First-principles data

[GGA-PBE] thallium tetrachlorogallate (TlGaCl4) [I4_1/a]: net moment = 0.00 μB/atom
[r²SCAN+U] Cs3MnCl5 [I4/mcm] (remark: the magnetic order is undecided): net moment = 0.56 μB/atom
[r²SCAN] Mg3B2 [P6_3/mmc]: net moment = 0.00 μB/atom
[r²SCAN] MgMnPb [P4/nmm]: net moment = 0.00 μB/atom
[GGA-PBE] barium iodate (Ba(IO3)2) [C2/c]: net moment = 0.00 μB/atom
[r²SCAN] alpha-ThNi2P2: net moment = 0.00 μB/atom
[r²SCAN+U] KMnMoF6 [Pmmm]: net moment = 0.00 μB/atom
[GGA-PBE] NiS2O7 [P21]: net moment = 0.00 μB/atom
[GGA-PBE] V2CrReB4 [Pmm2]: net moment = 0.00 μB/atom
[GGA-PBEsol] BaGaGe5 [C2]: net moment = 0.00 μB/atom
[r²SCAN+U] ferric oxide (Fe2O3) [I4_1/amd]: net moment = 1.00 μB/atom; vs experiment: Fe2O3 (maghemite (γ)): saturation moment per atom = 0.486 μB (0 K)
[GGA-PBE] Cs2GeBr6 [Fm-3m]: net moment = 0.00 μB/atom
[HSE06+D3] Bi5O7I [C2/m]: net moment = 0.00 μB/atom
[r²SCAN] NiIn3 [P4_2/mnm]: net moment = 0.00 μB/atom
[r²SCAN] BaCd2Bi2 [I4/mmm]: net moment = 0.00 μB/atom
[r²SCAN] Tl3Mg2F7 [I4/mmm]: net moment = 0.00 μB/atom
[r²SCAN+rVV10] Rb2BaCr2O8 [R-3m]: net moment = 0.00 μB/atom
[r²SCAN+rVV10] Cs3SbS2F4 [P-1]: net moment = 0.00 μB/atom
[PBE0] Li2SiF6 [P312]: net moment = 0.00 μB/atom
[r²SCANh] silver tantalate (AgTaO3) [R-3c]: net moment = 0.00 μB/atom
[GGA-PBE] Cs2AgAsSe4 [Fddd]: net moment = 0.00 μB/atom
[HSEsol] BaSrI4 [P2/m]: net moment = 0.00 μB/atom
[GGA-PBE] Th2N2Se [P-3m1]: net moment = 0.00 μB/atom
[r²SCAN] Cs2FeCuH6 [P-3m1]: net moment = 0.00 μB/atom
[r²SCAN] NiRuSe4 [P2_1/c]: net moment = 0.00 μB/atom
[r²SCAN] RaGe3 [P6_3/mmc]: net moment = 0.00 μB/atom
[r²SCAN] TlMg(CO3)2 [R-3]: net moment = 0.00 μB/atom
[r²SCAN] NaLi3SrP2 [R3m]: net moment = 0.00 μB/atom
[r²SCAN] Ba3La2Ge3 [P63/mcm]: net moment = 0.00 μB/atom
[GGA-PBE] Cs2NaMn3F12 [C2/m]: net moment = 0.67 μB/atom
[r²SCAN+rVV10] La2PbSb4 [P-4m2]: net moment = 0.00 μB/atom
[r²SCAN+rVV10] TlLuHgSe3 [Cmcm]: net moment = 0.00 μB/atom